Relaxed structures from a DFT study of Sc on In's site at the inversion domain boundary of the type IDB* on (10-10) in InN (P63mc)

They can include metastable forms and reference structures, such as a clean host or a free molecule. Learned potentials proposed many of the starting structures, and made any amorphous part.

A guest at one site (In143N144Sc), relaxed in r2SCAN:
288
Lattice="10.6427 0 0 0 11.4441 0 0 0 36.9844" pbc="T T T"
In 0 0.005 0.968
In 3.548 0.005 0.968
In 7.095 0.005 0.968
N 0.001 3.556 0.97
N 3.547 3.556 0.97
N 7.095 3.556 0.972
In 0 5.727 0.97
In 3.547 5.727 0.97
In 7.095 5.727 0.971
N 0 9.278 0.968
N 3.547 9.278 0.968
N 7.095 9.278 0.969
N 1.774 0.694 1.991
N 5.322 0.695 1.991
N 8.869 0.695 1.991
In 1.774 2.865 1.995
In 5.32 2.865 1.994
In 8.87 2.865 1.994
N 1.774 6.417 1.995
N 5.321 6.416 1.995
N 8.87 6.416 1.995
In 1.774 8.587 1.991
In 5.321 8.587 1.991
In 8.869 8.587 1.991
In 1.774 0.005 4.041
In 5.321 0.005 4.041
In 8.869 0.005 4.041
N 1.774 3.556 4.043
N 5.318 3.555 4.044
N 8.872 3.555 4.044
In 1.774 5.726 4.046
In 5.32 5.726 4.046
In 8.87 5.726 4.046
N 1.774 9.276 4.041
N 5.32 9.276 4.041
N 8.871 9.276 4.041
N -0.001 0.694 5.059
N 3.549 0.694 5.058
N 7.095 0.693 5.062
In 0.002 2.863 5.07
In 3.546 2.863 5.07
In 7.095 2.861 5.057
N 0 6.41 5.073
N 3.547 6.41 5.073
N 7.095 6.415 5.065
In 0.001 8.58 5.06
In 3.547 8.58 5.06
In 7.095 8.582 5.055
In 0.002 0.016 7.117
In 3.545 0.016 7.117
In 7.095 0.007 7.119
N 0.039 3.531 7.134
N 3.509 3.531 7.134
N 7.095 3.567 7.107
In 0.001 5.702 7.125
In 3.547 5.702 7.125
In 7.095 5.732 7.123
N 0.005 9.296 7.107
N 3.542 9.295 7.107
N 7.095 9.285 7.104
N 5.322 0.684 8.108
N 8.868 0.684 8.108
N 1.774 0.753 8.079
Sc 1.774 2.869 8.122
In 5.316 2.893 8.1
In 8.874 2.893 8.1
N 1.774 6.393 8.114
N 5.317 6.404 8.111
N 8.874 6.404 8.111
In 1.774 8.6 8.102
In 5.318 8.613 8.102
In 8.873 8.613 8.102
In 1.774 0.714 10.248
N 1.774 2.935 10.22
In 5.324 0.674 10.268
In 8.866 0.674 10.268
N 5.321 2.88 10.264
N 8.87 2.88 10.264
In 1.774 6.386 10.275
In 5.32 6.396 10.273
In 8.871 6.396 10.273
N 1.774 8.594 10.262
N 5.319 8.604 10.263
N 8.872 8.604 10.263
In 0.006 9.286 11.247
In 3.542 9.286 11.247
N 0.012 0.012 11.254
N 3.535 0.012 11.254
In 0.003 3.557 11.255
In 3.545 3.557 11.255
In 7.095 3.557 11.252
N 3.55 5.721 11.277
N 7.095 5.722 11.271
N 10.641 5.721 11.277
In 7.095 9.275 11.253
N 7.095 11.441 11.271
In 0.003 0.703 13.313
In 3.545 0.703 13.313
In 7.095 0.705 13.318
N 0.001 2.87 13.311
N 3.547 2.87 13.311
N 7.095 2.872 13.311
In 0 6.43 13.321
In 3.548 6.43 13.321
In 7.095 6.425 13.321
N 0.001 8.599 13.306
N 3.547 8.599 13.306
N 7.095 8.592 13.311
N 1.774 0.009 14.333
N 5.319 0.009 14.331
N 8.872 0.009 14.331
In 1.774 3.561 14.333
In 5.321 3.559 14.332
In 8.87 3.559 14.332
N 1.774 5.733 14.337
N 5.321 5.731 14.337
N 8.87 5.731 14.337
In 1.774 9.282 14.332
In 5.321 9.281 14.331
In 8.869 9.282 14.331
In 1.774 0.7 16.383
In 5.321 0.699 16.382
In 8.87 0.699 16.382
N 1.774 2.87 16.383
N 5.321 2.869 16.382
N 8.869 2.869 16.382
In 1.774 6.421 16.387
In 5.322 6.421 16.386
In 8.869 6.421 16.386
N 1.774 8.592 16.382
N 5.321 8.592 16.381
N 8.87 8.592 16.381
N 0 0.008 17.406
N 3.548 0.008 17.406
N 7.095 0.008 17.404
In 0 3.559 17.407
In 3.548 3.559 17.407
In 7.095 3.558 17.406
N 0 5.73 17.409
N 3.548 5.73 17.409
N 7.095 5.729 17.409
In 0 9.281 17.406
In 3.548 9.281 17.406
In 7.095 9.281 17.406
In 0 0.696 19.456
In 3.548 0.696 19.456
In 7.095 0.696 19.455
N 0 2.867 19.456
N 3.548 2.867 19.455
N 7.095 2.867 19.455
In 0 6.419 19.458
In 3.548 6.419 19.458
In 7.095 6.418 19.457
N 0 8.59 19.455
N 3.548 8.59 19.455
N 7.095 8.59 19.454
N 1.774 0.006 20.48
N 5.322 0.006 20.479
N 8.869 0.006 20.479
In 1.774 3.558 20.479
In 5.322 3.557 20.479
In 8.869 3.557 20.479
N 1.774 5.728 20.481
N 5.322 5.728 20.481
N 8.869 5.728 20.481
In 1.774 9.28 20.479
In 5.322 9.28 20.479
In 8.869 9.28 20.479
In 1.774 0.694 22.531
In 5.322 0.694 22.53
In 8.869 0.694 22.53
N 1.774 2.865 22.528
N 5.322 2.865 22.528
N 8.869 2.865 22.528
In 1.774 6.416 22.532
In 5.322 6.416 22.532
In 8.869 6.416 22.532
N 1.774 8.587 22.528
N 5.322 8.587 22.528
N 8.869 8.587 22.528
In 0 3.56 23.546
In 3.548 3.56 23.546
In 7.095 3.56 23.546
In 0 9.282 23.545
In 3.548 9.282 23.545
In 7.095 9.282 23.545
N 0 0.005 23.553
N 3.548 0.005 23.553
N 7.095 0.005 23.553
N 0 5.727 23.554
N 3.548 5.727 23.554
N 7.095 5.727 23.554
In 0 0.69 25.61
In 3.548 0.69 25.61
In 7.095 0.69 25.61
N 0 2.856 25.595
N 3.548 2.856 25.595
N 7.095 2.856 25.595
In 0 6.412 25.611
In 3.548 6.412 25.611
In 7.095 6.412 25.611
N 0 8.578 25.595
N 3.548 8.578 25.595
N 7.095 8.578 25.595
N 1.774 0.015 26.602
N 5.322 0.015 26.602
N 8.869 0.015 26.602
In 1.774 3.53 26.597
In 5.322 3.53 26.597
In 8.869 3.53 26.597
N 1.774 5.738 26.603
N 5.322 5.738 26.603
N 8.869 5.737 26.603
In 1.774 9.252 26.596
In 5.322 9.252 26.596
In 8.869 9.252 26.596
In 1.774 0.033 28.763
In 5.321 0.033 28.763
In 8.869 0.033 28.763
N 1.774 3.548 28.758
N 5.322 3.548 28.758
N 8.869 3.548 28.758
In 1.774 5.755 28.764
In 5.321 5.755 28.764
In 8.869 5.755 28.764
N 1.774 9.27 28.758
N 5.321 9.27 28.758
N 8.869 9.27 28.758
In 0 8.595 29.75
In 3.548 8.595 29.75
In 7.095 8.595 29.75
N 0 0.708 29.765
N 3.548 0.708 29.765
N 7.095 0.708 29.765
In 0 2.873 29.75
In 3.548 2.873 29.75
In 7.095 2.873 29.75
N 0 6.43 29.765
N 3.548 6.43 29.765
N 7.095 6.43 29.766
In 0 0.004 31.814
In 3.548 0.004 31.815
In 7.095 0.004 31.815
N 0 3.558 31.808
N 3.548 3.558 31.808
N 7.095 3.558 31.808
In 0 5.726 31.815
In 3.548 5.726 31.815
In 7.095 5.726 31.815
N 0 9.28 31.807
N 3.548 9.28 31.807
N 7.095 9.28 31.807
N 1.774 0.698 32.832
N 5.321 0.698 32.832
N 8.869 0.698 32.832
In 1.774 2.87 32.83
In 5.322 2.87 32.83
In 8.869 2.87 32.83
N 1.774 6.42 32.833
N 5.321 6.42 32.833
N 8.869 6.42 32.833
In 1.774 8.592 32.829
In 5.321 8.592 32.829
In 8.869 8.592 32.829
In 1.774 0.006 34.881
In 5.321 0.006 34.881
In 8.869 0.006 34.881
N 1.774 3.558 34.88
N 5.322 3.558 34.881
N 8.869 3.558 34.881
In 1.774 5.728 34.882
In 5.321 5.728 34.882
In 8.869 5.728 34.882
N 1.774 9.28 34.88
N 5.321 9.28 34.88
N 8.869 9.28 34.88
N 0 0.697 35.904
N 3.548 0.697 35.904
N 7.095 0.697 35.904
In 0 2.867 35.905
In 3.547 2.867 35.905
In 7.095 2.868 35.906
N 0 6.418 35.906
N 3.547 6.418 35.906
N 7.095 6.418 35.907
In 0 8.589 35.903
In 3.547 8.589 35.903
In 7.095 8.589 35.904

A guest at one site (In143N144Sc), relaxed in r2SCAN:
288
Lattice="10.6427 0 0 0 11.4441 0 0 0 36.9844" pbc="T T T"
In 0 0.01 0.971
In 3.547 0.01 0.973
In 7.096 0.01 0.973
N 0 3.561 0.967
N 3.548 3.561 0.968
N 7.096 3.561 0.968
In 0 5.732 0.969
In 3.548 5.732 0.969
In 7.096 5.732 0.969
N 0 9.283 0.968
N 3.547 9.283 0.969
N 7.096 9.283 0.969
N 1.773 0.7 1.998
N 5.322 0.7 1.995
N 8.87 0.7 1.998
In 1.774 2.871 1.991
In 5.322 2.87 1.991
In 8.87 2.871 1.991
N 1.774 6.422 1.993
N 5.322 6.423 1.992
N 8.87 6.422 1.993
In 1.773 8.593 1.993
In 5.322 8.593 1.991
In 8.87 8.593 1.993
In 1.767 0.014 4.05
In 5.322 0.011 4.047
In 8.876 0.014 4.049
N 1.771 3.561 4.04
N 5.322 3.564 4.039
N 8.872 3.561 4.04
In 1.771 5.734 4.044
In 5.322 5.736 4.043
In 8.872 5.734 4.044
N 1.773 9.286 4.041
N 5.322 9.284 4.04
N 8.87 9.286 4.041
N 0 0.68 5.109
N 3.547 0.701 5.065
N 7.097 0.701 5.065
In 0 2.852 5.053
In 3.548 2.868 5.054
In 7.096 2.868 5.054
N 0 6.429 5.066
N 3.547 6.422 5.063
N 7.097 6.422 5.063
In 0 8.597 5.065
In 3.547 8.591 5.057
In 7.096 8.591 5.057
Sc 0 0.016 7.117
In 3.539 0.018 7.125
In 7.104 0.018 7.125
N 0 3.567 7.102
N 3.544 3.568 7.106
N 7.099 3.568 7.106
In 0 5.732 7.119
In 3.544 5.736 7.12
In 7.099 5.736 7.12
N 3.547 9.296 7.106
N 7.096 9.296 7.106
N 0 9.355 7.103
N 1.731 0.661 8.092
N 5.322 0.689 8.107
N 8.912 0.661 8.092
In 1.771 2.879 8.1
In 5.322 2.897 8.103
In 8.872 2.879 8.1
N 1.771 6.422 8.104
N 5.322 6.408 8.107
N 8.873 6.422 8.105
In 1.764 8.632 8.1
In 5.322 8.617 8.103
In 8.88 8.632 8.1
In 1.774 0.664 10.259
In 5.321 0.67 10.268
In 8.868 0.664 10.259
N 1.773 2.87 10.259
N 5.321 2.877 10.264
N 8.87 2.87 10.259
In 1.773 6.397 10.265
In 5.321 6.389 10.268
In 8.87 6.397 10.265
N 1.772 8.602 10.262
N 5.321 8.596 10.264
N 8.871 8.603 10.262
In 0 3.549 11.25
In 3.545 3.55 11.251
In 7.098 3.55 11.251
N 0 5.715 11.265
N 3.545 5.716 11.267
N 7.098 5.716 11.267
In 0 9.276 11.258
In 3.547 9.272 11.253
In 7.095 9.272 11.253
N 0 11.44 11.268
N 3.547 11.437 11.266
N 7.096 11.437 11.266
In 0 0.699 13.316
In 3.546 0.697 13.316
In 7.096 0.697 13.316
N 0 2.866 13.308
N 3.547 2.865 13.309
N 7.096 2.865 13.309
In 0 6.418 13.316
In 3.547 6.419 13.317
In 7.096 6.419 13.317
N 0 8.585 13.312
N 3.547 8.587 13.311
N 7.096 8.587 13.311
N 1.773 0.002 14.334
N 5.321 0.003 14.332
N 8.869 0.002 14.334
In 1.773 3.553 14.331
In 5.321 3.552 14.33
In 8.869 3.553 14.331
N 1.774 5.724 14.335
N 5.321 5.724 14.333
N 8.869 5.724 14.335
In 1.774 9.275 14.333
In 5.321 9.275 14.332
In 8.869 9.275 14.333
In 1.774 0.694 16.384
In 5.321 0.694 16.382
In 8.869 0.694 16.384
N 1.774 2.864 16.382
N 5.321 2.864 16.381
N 8.869 2.864 16.382
In 1.774 6.416 16.384
In 5.321 6.416 16.383
In 8.869 6.416 16.384
N 1.774 8.586 16.383
N 5.321 8.586 16.382
N 8.869 8.586 16.383
N 0 0.003 17.407
N 3.548 0.003 17.407
N 7.095 0.003 17.407
In 0 3.554 17.406
In 3.548 3.554 17.406
In 7.095 3.554 17.406
N 0 5.725 17.407
N 3.548 5.725 17.407
N 7.095 5.725 17.407
In 0 9.276 17.407
In 3.548 9.276 17.406
In 7.095 9.276 17.406
In 0 0.693 19.456
In 3.548 0.693 19.456
In 7.095 0.693 19.456
N 0 2.864 19.455
N 3.547 2.864 19.455
N 7.095 2.864 19.455
In 0 6.415 19.456
In 3.548 6.415 19.456
In 7.095 6.415 19.456
N 0 8.586 19.456
N 3.548 8.586 19.455
N 7.095 8.586 19.455
N 1.774 0.004 20.48
N 5.321 0.004 20.48
N 8.869 0.004 20.48
In 1.774 3.555 20.478
In 5.321 3.555 20.478
In 8.869 3.555 20.478
N 1.774 5.725 20.48
N 5.321 5.725 20.48
N 8.869 5.725 20.48
In 1.774 9.277 20.479
In 5.321 9.277 20.479
In 8.869 9.277 20.479
In 1.774 0.692 22.531
In 5.321 0.692 22.531
In 8.869 0.692 22.531
N 1.774 2.864 22.528
N 5.321 2.864 22.528
N 8.869 2.864 22.528
In 1.774 6.414 22.531
In 5.321 6.414 22.531
In 8.869 6.414 22.531
N 1.774 8.586 22.528
N 5.321 8.586 22.528
N 8.869 8.586 22.528
In 0 3.559 23.545
In 3.547 3.559 23.545
In 7.095 3.559 23.545
In 0 9.281 23.545
In 3.547 9.281 23.546
In 7.095 9.281 23.546
N 0 0.004 23.553
N 3.547 0.004 23.553
N 7.095 0.004 23.553
N 0 5.726 23.553
N 3.547 5.726 23.553
N 7.095 5.726 23.553
In 0 0.69 25.61
In 3.547 0.69 25.61
In 7.095 0.69 25.61
N 0 2.855 25.595
N 3.547 2.855 25.595
N 7.095 2.855 25.595
In 0 6.412 25.61
In 3.547 6.412 25.61
In 7.095 6.412 25.61
N 0 8.577 25.596
N 3.547 8.577 25.596
N 7.095 8.577 25.596
N 1.774 0.015 26.603
N 5.321 0.015 26.603
N 8.869 0.015 26.603
In 1.774 3.53 26.597
In 5.321 3.53 26.597
In 8.869 3.53 26.597
N 1.774 5.737 26.602
N 5.321 5.737 26.602
N 8.869 5.737 26.602
In 1.774 9.252 26.597
In 5.321 9.252 26.597
In 8.869 9.252 26.597
In 1.774 0.034 28.764
In 5.321 0.034 28.764
In 8.869 0.034 28.764
N 1.774 3.549 28.758
N 5.321 3.549 28.758
N 8.869 3.549 28.758
In 1.774 5.756 28.764
In 5.321 5.756 28.764
In 8.869 5.756 28.764
N 1.774 9.271 28.758
N 5.321 9.271 28.758
N 8.869 9.271 28.758
In 0 2.874 29.75
In 3.548 2.874 29.75
In 7.095 2.874 29.75
N 0 0.709 29.765
N 3.548 0.709 29.766
N 7.095 0.709 29.766
N 0 6.431 29.765
N 3.548 6.431 29.765
N 7.095 6.431 29.765
In 0 8.596 29.75
In 3.548 8.596 29.75
In 7.095 8.596 29.75
In 0 0.005 31.815
In 3.548 0.005 31.816
In 7.095 0.005 31.816
N 0 3.56 31.807
N 3.548 3.56 31.807
N 7.095 3.56 31.807
In 0 5.727 31.815
In 3.548 5.727 31.815
In 7.095 5.727 31.815
N 0 9.282 31.807
N 3.548 9.282 31.807
N 7.095 9.282 31.807
N 1.774 0.7 32.833
N 5.321 0.7 32.834
N 8.869 0.7 32.833
In 1.774 2.872 32.829
In 5.321 2.872 32.83
In 8.869 2.872 32.829
N 1.774 6.422 32.832
N 5.321 6.422 32.832
N 8.869 6.422 32.832
In 1.774 8.594 32.83
In 5.321 8.594 32.83
In 8.869 8.594 32.83
In 1.774 0.009 34.883
In 5.322 0.009 34.884
In 8.869 0.009 34.883
N 1.774 3.561 34.88
N 5.322 3.56 34.88
N 8.869 3.561 34.88
In 1.774 5.731 34.881
In 5.322 5.731 34.882
In 8.869 5.731 34.881
N 1.774 9.283 34.88
N 5.322 9.283 34.881
N 8.869 9.283 34.88
N 0 0.7 35.906
N 3.547 0.7 35.907
N 7.096 0.7 35.907
In 0 2.871 35.903
In 3.548 2.871 35.904
In 7.095 2.871 35.904
N 0 6.422 35.904
N 3.548 6.422 35.905
N 7.095 6.422 35.905
In 0 8.593 35.904
In 3.548 8.593 35.905
In 7.096 8.593 35.904

A guest at one site (In143N144Sc), relaxed in r2SCAN:
288
Lattice="10.6427 0 0 0 11.4441 0 0 0 36.9844" pbc="T T T"
In -0.001 0.011 0.968
In 3.545 0.01 0.97
In 7.096 0.01 0.97
N -0.001 3.562 0.969
N 3.544 3.561 0.972
N 7.097 3.561 0.972
In -0.001 5.733 0.969
In 3.546 5.732 0.969
In 7.095 5.732 0.969
N -0.001 9.283 0.968
N 3.546 9.283 0.969
N 7.096 9.283 0.969
N 1.773 0.701 1.992
N 5.321 0.7 1.991
N 8.869 0.701 1.992
In 1.771 2.873 1.999
In 5.321 2.87 1.991
In 8.87 2.873 1.999
N 1.773 6.421 1.995
N 5.321 6.422 1.991
N 8.868 6.421 1.995
In 1.772 8.593 1.994
In 5.321 8.592 1.989
In 8.869 8.593 1.994
In 1.762 0.022 4.047
In 5.321 0.011 4.041
In 8.879 0.022 4.047
N 5.321 3.561 4.041
In 1.773 5.717 4.041
In 5.321 5.734 4.041
In 8.868 5.717 4.041
N 1.769 9.293 4.041
N 5.321 9.282 4.039
N 8.873 9.293 4.041
N 1.733 3.539 4.062
N 8.908 3.539 4.062
N 3.547 0.7 5.06
N 7.095 0.7 5.06
N -0.001 0.773 5.06
Sc 0 2.878 5.056
In 3.54 2.869 5.051
In 7.102 2.869 5.051
N -0.001 6.414 5.062
N 3.544 6.419 5.059
N 7.098 6.419 5.059
In -0.001 8.581 5.054
In 3.544 8.589 5.052
In 7.098 8.589 5.052
In 0 0.023 7.103
In 3.547 0.013 7.116
In 7.095 0.013 7.116
N 0 3.547 7.058
N 3.546 3.571 7.102
N 7.095 3.571 7.102
In 0 5.719 7.119
In 3.547 5.736 7.118
In 7.095 5.736 7.118
N 0 9.301 7.098
N 3.546 9.292 7.102
N 7.096 9.292 7.102
N 1.772 0.688 8.106
N 5.321 0.687 8.108
N 8.87 0.688 8.106
In 1.767 2.896 8.096
In 5.321 2.894 8.099
In 8.875 2.896 8.096
N 1.77 6.409 8.107
N 5.321 6.412 8.107
N 8.872 6.409 8.107
In 1.77 8.618 8.1
In 5.321 8.618 8.102
In 8.872 8.618 8.1
In 1.773 0.67 10.265
In 5.321 0.67 10.268
In 8.869 0.67 10.265
N 1.772 2.878 10.258
N 5.321 2.877 10.261
N 8.87 2.878 10.257
In 1.773 6.392 10.268
In 5.321 6.392 10.268
In 8.869 6.392 10.268
N 1.773 8.599 10.261
N 5.321 8.6 10.263
N 8.869 8.599 10.262
In 0 3.552 11.253
In 3.546 3.551 11.251
In 7.096 3.551 11.251
N 0 5.717 11.269
N 3.547 5.717 11.268
N 7.095 5.717 11.268
In 0 9.274 11.254
In 3.546 9.274 11.253
In 7.095 9.274 11.253
N 0 11.44 11.268
N 3.546 11.44 11.268
N 7.096 11.44 11.268
In 0 0.698 13.318
In 3.547 0.698 13.318
In 7.095 0.698 13.318
N 0 2.866 13.31
N 3.547 2.866 13.309
N 7.095 2.866 13.309
In 0 6.42 13.319
In 3.547 6.42 13.318
In 7.095 6.42 13.318
N 0 8.588 13.311
N 3.547 8.588 13.31
N 7.095 8.588 13.31
N 1.773 0.003 14.335
N 5.321 0.003 14.334
N 8.869 0.003 14.335
In 1.773 3.554 14.332
In 5.321 3.553 14.331
In 8.869 3.553 14.332
N 1.773 5.725 14.336
N 5.321 5.725 14.335
N 8.869 5.725 14.336
In 1.773 9.276 14.333
In 5.321 9.276 14.332
In 8.869 9.276 14.333
In 1.773 0.694 16.385
In 5.321 0.694 16.384
In 8.869 0.694 16.385
N 1.773 2.865 16.383
N 5.321 2.865 16.382
N 8.869 2.865 16.383
In 1.774 6.416 16.385
In 5.321 6.416 16.384
In 8.869 6.416 16.385
N 1.773 8.587 16.383
N 5.321 8.587 16.383
N 8.869 8.587 16.383
N 0 0.003 17.408
N 3.547 0.003 17.408
N 7.095 0.003 17.408
In 0 3.554 17.407
In 3.547 3.554 17.406
In 7.095 3.554 17.406
N 0 5.725 17.408
N 3.547 5.725 17.408
N 7.095 5.725 17.408
In 0 9.276 17.407
In 3.547 9.276 17.407
In 7.095 9.276 17.407
In 0 0.693 19.457
In 3.547 0.693 19.457
In 7.095 0.693 19.457
N 0 2.864 19.456
N 3.547 2.864 19.455
N 7.095 2.864 19.455
In 0 6.415 19.457
In 3.547 6.415 19.457
In 7.095 6.415 19.457
N 0 8.586 19.456
N 3.547 8.586 19.456
N 7.095 8.586 19.456
N 1.774 0.003 20.481
N 5.321 0.003 20.481
N 8.869 0.003 20.481
In 1.774 3.555 20.479
In 5.321 3.555 20.479
In 8.869 3.555 20.479
N 1.774 5.725 20.481
N 5.321 5.725 20.481
N 8.869 5.725 20.481
In 1.774 9.277 20.479
In 5.321 9.277 20.479
In 8.869 9.277 20.479
In 1.773 0.692 22.531
In 5.321 0.692 22.531
In 8.869 0.692 22.531
N 1.773 2.863 22.529
N 5.321 2.863 22.529
N 8.869 2.863 22.529
In 1.773 6.414 22.532
In 5.321 6.414 22.531
In 8.869 6.414 22.531
N 1.773 8.585 22.529
N 5.321 8.585 22.529
N 8.869 8.585 22.529
In 0 3.558 23.546
In 3.547 3.558 23.546
In 7.095 3.558 23.546
In 0 9.28 23.546
In 3.547 9.28 23.546
In 7.095 9.28 23.546
N 0 0.004 23.554
N 3.547 0.004 23.554
N 7.095 0.004 23.554
N 0 5.726 23.554
N 3.547 5.726 23.554
N 7.095 5.726 23.554
In 0 0.69 25.611
In 3.547 0.69 25.611
In 7.095 0.69 25.611
N 0 2.855 25.596
N 3.547 2.855 25.596
N 7.095 2.855 25.596
In 0 6.412 25.611
In 3.547 6.412 25.611
In 7.095 6.412 25.611
N 0 8.577 25.596
N 3.547 8.577 25.596
N 7.095 8.577 25.596
N 1.773 0.015 26.603
N 5.321 0.015 26.603
N 8.868 0.015 26.603
In 1.773 3.53 26.597
In 5.321 3.53 26.597
In 8.868 3.53 26.597
N 1.773 5.737 26.603
N 5.321 5.737 26.603
N 8.868 5.737 26.603
In 1.773 9.252 26.597
In 5.321 9.252 26.597
In 8.868 9.252 26.597
In 1.773 0.034 28.764
In 5.321 0.034 28.764
In 8.868 0.034 28.764
N 1.773 3.549 28.759
N 5.321 3.549 28.759
N 8.868 3.549 28.759
In 1.773 5.756 28.764
In 5.321 5.756 28.764
In 8.868 5.756 28.764
N 1.773 9.271 28.758
N 5.321 9.271 28.758
N 8.868 9.271 28.758
N 0 0.709 29.765
N 3.547 0.709 29.765
N 7.095 0.709 29.765
In 0 2.874 29.751
In 3.547 2.874 29.751
In 7.094 2.874 29.751
N 0 6.431 29.765
N 3.547 6.431 29.765
N 7.095 6.431 29.765
In 0 8.596 29.75
In 3.547 8.596 29.75
In 7.095 8.596 29.75
In -0.001 0.006 31.815
In 3.547 0.006 31.815
In 7.094 0.006 31.815
N -0.001 3.56 31.808
N 3.547 3.56 31.808
N 7.094 3.56 31.808
In -0.001 5.728 31.815
In 3.547 5.728 31.816
In 7.094 5.728 31.815
N -0.001 9.282 31.807
N 3.547 9.282 31.808
N 7.094 9.282 31.808
N 1.773 0.701 32.832
N 5.321 0.701 32.833
N 8.868 0.701 32.832
In 1.773 2.872 32.83
In 5.321 2.872 32.832
In 8.868 2.872 32.83
N 1.773 6.423 32.832
N 5.321 6.423 32.833
N 8.868 6.423 32.832
In 1.773 8.594 32.829
In 5.321 8.594 32.83
In 8.868 8.594 32.829
In 1.773 0.01 34.881
In 5.321 0.01 34.883
In 8.868 0.01 34.881
N 1.773 3.561 34.881
N 5.321 3.56 34.883
N 8.868 3.561 34.881
In 1.773 5.731 34.882
In 5.321 5.731 34.883
In 8.868 5.731 34.882
N 1.773 9.283 34.88
N 5.321 9.283 34.881
N 8.868 9.283 34.88
N -0.001 0.7 35.904
N 3.547 0.7 35.905
N 7.095 0.7 35.905
In -0.001 2.871 35.906
In 3.546 2.871 35.906
In 7.096 2.871 35.906
N -0.001 6.423 35.904
N 3.547 6.422 35.905
N 7.095 6.422 35.905
In -0.001 8.594 35.904
In 3.546 8.593 35.904
In 7.095 8.593 35.904
